First-principles data

| compound | system | theory | remark | result |
|---|---|---|---|---|
| aqueous cleavage of the Si-C bond of SiF3-CH2SiH3 (a cluster model of SiC or SiCO) by HF with H3O⁺ | 3 extra explicit H2O, [preassociated etchant] = 1 M, associative mechanism | PBE0-D3(BJ)/SMD//B3LYP-D4 | this method missed its lab check; the change with temperature is unreliable | per-bond log10 TST rate (rate in s⁻¹) for 1 M preassociated etchant at T = 80 °C -11.2 |
| Si-O bond breaking by HF(aq) in SiO2 modeled as a Si(OH)2F-OSi(OH)3 cluster | etchant 1 mol dm⁻³, 1 additional explicit solvent water, associative mechanism | r²SCAN-D4/SMD//B3LYP-D4 | this method missed its lab check; the change with temperature is unreliable | base-10 logarithm of the per-bond Eyring rate in s⁻¹ at 80 °C and an etchant concentration of 1 mol L⁻¹ 4.7 |
| the aqueous cleavage of the Si-O bond of Si(OH)3-OC2H5 (a cluster model of deposited SiO2) by OH⁻ | 3 further explicit waters, etchant at 1 mol/L, associative path | PBE0-D3(BJ)/SMD//B3LYP-D4 | this method missed its lab check; the change with temperature is unreliable | base-10 logarithm of the per-bond Eyring rate in s⁻¹ at 80 °C and an etchant concentration of 1 mol L⁻¹ 4.5 |
| wet-etch step in which HF and H3O⁺ in water jointly break the Hf-O bond of the HfO2 cluster model Hf(OH)F2-OHf(OH)3 | 3 extra explicit H2O, [preassociated etchant] = 1 M, via initial coordination of the entering group to the metal | ωB97M-V/C-PCM//B3LYP-D4 | this method missed its lab check; the change with temperature is unreliable; the metal has fewer neighbors than in many solids, so may react far more easily than its film; the metal may hold too few waters; ωB97M-V's barriers on metals are below measured ones; forms with a further bridge, which can be much lower, were left out | per-bond log10 TST rate (rate in s⁻¹) for 1 M preassociated etchant at T = 80 °C 6.2 |
| breaking of the silicon-silicon bond in SiH(SiH3)2-SiH3 (a molecular model of silicon) by the HF2⁻ ion in water | 2 extra explicit H2O, [etchant] = 1 M, associative pathway | ωB97M-V/C-PCM//B3LYP-D4 | this method missed its lab check; the change with temperature is unreliable | base-10 logarithm of the per-bond Eyring rate in s⁻¹ at 80 °C and an etchant concentration of 1 mol L⁻¹ -4.3 |
| OH⁻-driven Si-O bond-breaking step of Si(CH3)2-O within the low-k organosilicate model ring Si(CH3)2O(SiH2O)3, in water | 3 extra explicit H2O, [etchant] = 1 M, associative pathway | LC-ωPBE-D3(BJ)/SMD//B3LYP-D4 | this method missed its lab check; the change with temperature is unreliable | base-10 logarithm of the per-bond Eyring rate in s⁻¹ at 80 °C and an etchant concentration of 1 mol L⁻¹ 0.2 |
| oxidation of the Cd–Te bond in the CdTe cluster model Cd(OH)(H2O)2-TeH by H2O2 in aqueous solution | stepwise oxidation mechanism, 3 additional explicit waters, etchant concentration 1 mol/L | ωB97M-V/C-PCM//B3LYP-D4 | this method missed its lab check; the change with temperature is unreliable; B3LYP-D4 and ωB97M-V disagree, so the saddle may be misplaced; probably too high, as this functional overestimates saddles with a long O-O bond; the metal has fewer neighbors than in many solids, so may react far more easily than its film; the metal may hold too few waters; ωB97M-V's barriers on metals are below measured ones | base-10 logarithm of the per-bond Eyring rate in s⁻¹ at 80 °C and an etchant concentration of 1 mol L⁻¹ -2.1 |
| B-N bond hydrolysis of B(NH2)(OH)-NHB(NH2)2 (BN cluster model) in water with H3PO4 assistance | 3 extra explicit H2O, [etchant] = 1 M, associative pathway | ωB97M-V/C-PCM//B3LYP-D4 | this method missed its lab check; the change with temperature is unreliable; probably overstates the barrier, as another protonated group would leave first | base-10 logarithm of the per-bond Eyring rate in s⁻¹ at 80 °C and an etchant concentration of 1 mol L⁻¹ 2.8; base-10 logarithm of the per-bond Eyring rate in s⁻¹ at 160 °C and an etchant concentration of 1 mol L⁻¹ 2.5 |
| wet-etch step in which aqueous OH⁻ breaks the W-O bond of the WO3 cluster model WO2(OH)-OWO2OH | 1 M etchant, +3 explicit H2O, hydrolytic cleavage | DLPNO-CCSD(T)/CBS//B3LYP-D4 plus ωB97M-V/SMD solvation | this method missed its lab check; the change with temperature is unreliable; the vibrations don't confirm a saddle; the metal has fewer neighbors than in many solids, so may react far more easily than its film; the metal may hold too few waters; ωB97M-V's barriers on metals are below measured ones; forms with a further bridge, which can be much lower, were left out | base-10 logarithm of the per-bond Eyring rate in s⁻¹ at 80 °C and an etchant concentration of 1 mol L⁻¹ 5.9 |
| reaction Si(OH)3-OSi(CH3)3 + HF2⁻ (aqueous Si–O cleavage, cluster model for silylated oxides or low-k films) | 3 extra explicit H2O, [etchant] = 1 M, associative pathway | LC-ωPBE-D3(BJ)/SMD//B3LYP-D4 | this method missed its lab check; the change with temperature is unreliable | base-10 logarithm of the per-bond Eyring rate in s⁻¹ at 80 °C and an etchant concentration of 1 mol L⁻¹ -1.8 |
| acid hydrolysis of the Si–F bond in Si(SiH3)3–F (a cluster model of halogen-etched silicon) by H3O⁺ in aqueous solution | 4 extra explicit H2O, [etchant] = 1 M, associative pathway | LC-ωPBE-D3(BJ)/SMD//B3LYP-D4 | this method missed its lab check; the change with temperature is unreliable; rough, as its top isn't a saddle; probably too high, as the hydronium must stay beside the bond | base-10 logarithm of the per-bond Eyring rate in s⁻¹ at 80 °C and an etchant concentration of 1 mol L⁻¹ 1.2; base-10 logarithm of the per-bond Eyring rate in s⁻¹ at 160 °C and an etchant concentration of 1 mol L⁻¹ 1.9 |
| aqueous oxidation of the SiH2-Si back bond at an edge site of an H-capped Si10 cluster modelling silicon (100), by peracetic acid with HF | microsolvated by 3 additional waters, 1 M etchant with its components preassociated, oxidation via a stepwise route | r²SCAN-D4/SMD//B3LYP-D4 | this method missed its lab check; the change with temperature is unreliable | per-bond log10 TST rate (rate in s⁻¹) for 1 M preassociated etchant at T = 80 °C -4.9 |
| Ta-O bond breaking by HBr(aq) in Ta2O5 modeled as a TaO(OH)2-OTaO(OH)2 cluster | 3 extra explicit H2O, [preassociated etchant] = 1 M, via initial coordination of the entering group to the metal | ωB97M-V/C-PCM//B3LYP-D4 | this method missed its lab check; the metal has fewer neighbors than in many solids, so may react far more easily than its film; the metal may hold too few waters; ωB97M-V's barriers on metals are below measured ones; forms with a further bridge, which can be much lower, were left out | per-bond log10 TST rate (rate in s⁻¹) for 1 M preassociated etchant at T = 25 °C -1.1 |
| Si–N bond cleavage by aqueous H2PO4⁻ in the silicon nitride cluster model Si(NHSiH3)2(NH2)-NHSiH3 | 3 extra explicit H2O, [etchant] = 1 M, associative pathway | ωB97M-V/C-PCM//B3LYP-D4 | this method missed its lab check; the change with temperature is unreliable; ωB97M-V's Si-N barriers are far below those from measured etch rates | base-10 logarithm of the per-bond Eyring rate in s⁻¹ at 80 °C and an etchant concentration of 1 mol L⁻¹ 3.6; base-10 logarithm of the per-bond Eyring rate in s⁻¹ at 160 °C and an etchant concentration of 1 mol L⁻¹ 3.3 |
| cleavage of the Si-N bond in Si(NH2)F2-NHSiH3 (Si3N4 cluster model) by aqueous F⁻ in the presence of NH4⁺ | 3 extra explicit H2O, [preassociated etchant] = 1 M, associative mechanism | ωB97M-V/C-PCM//B3LYP-D4 | this method missed its lab check; the change with temperature is unreliable; probably overstates the barrier, as another protonated group would leave first; ωB97M-V's Si-N barriers are far below those from measured etch rates | per-bond log10 TST rate (rate in s⁻¹) for 1 M preassociated etchant at T = 80 °C 5.9 |
| aqueous cleavage of the Si-H bond of Si(CH3)3-H (a cluster model of hydrogen-rich SiC or SiCO) by F⁻ | 3 extra explicit H2O, [etchant] = 1 M, associative pathway | ωB97M-V/C-PCM//B3LYP-D4 | this method missed its lab check; the change with temperature is unreliable | base-10 logarithm of the per-bond Eyring rate in s⁻¹ at 80 °C and an etchant concentration of 1 mol L⁻¹ -4.1 |
| Cd-S bond breaking by HCl(aq) in CdS modeled as a Cd(OH)(H2O)2-SH cluster | 3 extra explicit H2O, [preassociated etchant] = 1 M, via initial coordination of the entering group to the metal | LC-ωPBE-D3(BJ)/SMD//B3LYP-D4 | this method missed its lab check; the change with temperature is unreliable; the metal has fewer neighbors than in many solids, so may react far more easily than its film; the metal may hold too few waters; ωB97M-V's barriers on metals are below measured ones | per-bond log10 TST rate (rate in s⁻¹) for 1 M preassociated etchant at T = 80 °C 3.9 |
| Si-O bond breaking by HF(aq) in SiGe modeled as a SiH2(GeH3)-OH cluster | 3 extra explicit H2O, [etchant] = 1 M, associative pathway | LC-ωPBE-D3(BJ)/SMD//B3LYP-D4 | this method missed its lab check; the change with temperature is unreliable | base-10 logarithm of the per-bond Eyring rate in s⁻¹ at 80 °C and an etchant concentration of 1 mol L⁻¹ 2.9 |
| Si–Si bond breaking by F⁻ attack on SiH2(SiH3)-SiH3 in water (cluster model for Si) | no further explicit waters, etchant at 1 mol/L, associative path | ωB97M-V/C-PCM//B3LYP-D4 | this method missed its lab check; the change with temperature is unreliable; rough, as its top isn't a saddle; with so few waters the barrier may be far off | base-10 logarithm of the per-bond Eyring rate in s⁻¹ at 80 °C and an etchant concentration of 1 mol L⁻¹ 5.1 |
| Hf-O bond breaking in the cluster Hf(OH)3-OTi(OH)3, modelling doped or mixed HfO2, by H2O2 in aqueous solution, the O-O bond of H2O2 kept intact | 3 additional explicit waters, etchant concentration 1 mol/L, via initial coordination of the entering group to the metal | PBE0-D3(BJ)/SMD//B3LYP-D4 | this method missed its lab check; the change with temperature is unreliable; the metal has fewer neighbors than in many solids, so may react far more easily than its film; the metal may hold too few waters; ωB97M-V's barriers on metals are below measured ones; forms with a further bridge, which can be much lower, were left out | base-10 logarithm of the per-bond Eyring rate in s⁻¹ at 80 °C and an etchant concentration of 1 mol L⁻¹ 4.5 |
| Si–N bond-breaking step in the wet etching of SiCN (modeled by the Si(CH3)3-NHSiH3 cluster) by aqueous HO2⁻ with retention of the etchant's O–O bond | direct reaction in 1 M etchant without forming an adduct, 3 extra explicit solvent waters | ωB97M-V/C-PCM//B3LYP-D4 | this method missed its lab check; the change with temperature is unreliable; ωB97M-V's Si-N barriers are far below those from measured etch rates | base-10 logarithm of the per-bond Eyring rate in s⁻¹ at 80 °C and an etchant concentration of 1 mol L⁻¹ -1.2 |
| wet-etch step in which aqueous HF2⁻ breaks the Sc-O bond of the Sc2O3 cluster model Sc(OH)F(H2O)-OSc(OH)2(H2O) | 3 additional explicit waters, etchant concentration 1 mol/L, via initial coordination of the entering group to the metal | ωB97M-V/SMD//B3LYP-D4 | this method missed its lab check; the metal has fewer neighbors than in many solids, so may react far more easily than its film; the metal may hold too few waters; ωB97M-V's barriers on metals are below measured ones; forms with a further bridge, which can be much lower, were left out | base-10 logarithm of the per-bond Eyring rate in s⁻¹ at 25 °C and an etchant concentration of 1 mol L⁻¹ 3.5 |
| aqueous-phase oxidation of Si(OH)F-Si at its Si-Si bond (edge site, H-passivated Si10 cluster, (100) model) by H2O2 with F⁻ | microsolvated by 3 additional waters, 1 M etchant with its components preassociated, oxidation via a stepwise route | r²SCAN-D4/SMD//B3LYP-D4 | this method missed its lab check; the change with temperature is unreliable | per-bond log10 TST rate (rate in s⁻¹) for 1 M preassociated etchant at T = 80 °C 7.7 |
| SiF3-Si(GeH3)3 as a SiGe cluster model, Si-Si bond oxidized by CH3CO3H(aq) | stepwise oxidation mechanism, 3 additional explicit waters, etchant concentration 1 mol/L | LC-ωPBE-D3(BJ)/SMD//B3LYP-D4 | this method missed its lab check; the change with temperature is unreliable | base-10 logarithm of the per-bond Eyring rate in s⁻¹ at 80 °C and an etchant concentration of 1 mol L⁻¹ 1.8 |